DFT results

| Crystal | System | Theory | Mean Born charge of praseodymium [e] | Mean Born charge of hafnium [e] | Mean Born charge of zirconium [e] | Mean Born charge of oxygen [e] |
|---|---|---|---|---|---|---|
| monoclinic Hf0.5Zr0.5O2, space group P21/c, doped with praseodymium (18.8% of cation sites) and containing 4.69% compensating oxygen vacancies | zero stress, one Hf13Zr13Pr6O61 special quasirandom structure (SQS) | r2SCAN+rVV10 | 4.13 | 5.10 | 5.14 | -2.59 |
| monoclinic (P21/c) Hf0.5Zr0.5O2 with Pr on 6.25% of the cation sites and compensating vacancies on 1.56% of the O sites | stress-free, one quasi-random Hf15Zr15Pr2O63 cell | r2SCAN+rVV10 | 4.11 | 5.18 | 5.20 | -2.60 |